Calculated properties

We ran ωB97M-V//ωB97X-D3(BJ) on the gas-phase dissociation PtMe3(OH)⁺ (rearranged) → PtMe2(OH)⁺ + CH3 (remark: not checked against measurements) and found that its dissociation energy at 0 K is 2.24 eV.
When the PbF2⁻ + O dissociation channel of isolated PbOF2⁻ is calculated with ωB97M-V//ωB97X-D3(BJ) (remark: not checked against measurements), the dissociation energy at 0 K is 3.33 eV.
When the unimolecular decomposition of the isolated Pt(CO)2 cation to Pt(CO) + CO⁺ is calculated with ωB97M-V//ωB97X-D3(BJ) (remark: not checked against measurements; unsure, as CCSD(T) disagrees), the dissociation energy at 0 K is 7.48 eV.
When the gas-phase dissociation Y(OMe)2⁻ → Y(OMe) + OCH3⁻ is calculated with ωB97M-V//ωB97X-D3(BJ) (remark: not checked against measurements), the dissociation energy at 0 K is 3.60 eV.